Calculated properties

According to GGA-PBEsol, monoclinic Co-Pt-Ni compound CoPt₃Ni₂ (C2/m, #12) (+0.75% (001) biaxial strain) has a calculated band gap of 0.0 eV.
At the GGA-PBE level, cubic MgZnAl₄O₈ (magnesium zinc aluminum oxide) (F4̄3m, #216) (+3.6% (001) biaxial strain) shows a calculated band gap of 4.1 eV.
At the HSE level, orthorhombic SnGeSi₂O₈ (Pmmm, #47) shows a calculated band gap of 3.7 eV.
At the GGA-PBE level, trigonal Pt₂S₂SeTe (P3m1, #156) shows a calculated band gap of 0.0 eV.